At the harmonic transition-state theory on r2SCAN+rVV10//rev-vdW-DF2 level, Si2H6(ads) → SiH3SiH2(ads) + H(ads) on acetylacetonate-covered Ru(0001) (1.9 ligands/nm²) (1.59 nm² cell, acac: acetylacetonate) (remark: the same calculation in rev-vdW-DF2 missed its lab check on clean surfaces' barriers) shows a log10 of the reactive sticking coefficient at 300 °C, neglecting site blocking by the layer of 0.0. At the harmonic transition-state theory on optB88-vdW//rev-vdW-DF2 level, the reaction MoCp(CO)2(NO)* → MoCp(CO)(NO)* + CO* on Mo(110) precovered with 11.4 O per nm² (1.75 nm² cell) (remark: the same calculation in rev-vdW-DF2 missed its lab check on clean surfaces' barriers; the layer has a lower arrangement that the search missed; the barrier may be too high, as the path starts above the reactants' lowest state; the layer rearranges into a higher form than its reference, and a lower one may exist) shows a log10 of the reactive sticking coefficient at 300 °C, neglecting site blocking by the layer of 0.0. At the harmonic transition-state theory on optB88-vdW//rev-vdW-DF2 level, O2* → 2 O* on acac-precovered Rh(111) (1.9 acac/nm²) (1.57 nm² cell, acac: acetylacetonate) (remark: the same calculation in rev-vdW-DF2 missed its lab check on clean surfaces' barriers; any barrier to entering the layer is left out) shows a log10 of the reactive sticking coefficient at 300 °C, neglecting site blocking by the layer of 0.0.